DFT results

- titanium orthosilicate (P2, #3), ε_biax = +3% in the (100) plane, all other strains zero: B3LYP theoretical electronic band gap 5.77 eV
- MoRu₂Ti (P4/mmm, #123): PBEsol theoretical electronic band gap 0.00 eV
- lithium metatantalate (P4/mbm, #127): PBE (remark: doubtful: it includes the strain energy of another functional's geometry) ΔE relative to Pnma -51.45 meV atom⁻¹
- vanadium(IV) oxide(R): r²SCAN N(E) within ~0.2 eV of EF 0.458 states/eV per atom, spin polarization near EF 100 %, maximum local spin moment 1.125 μB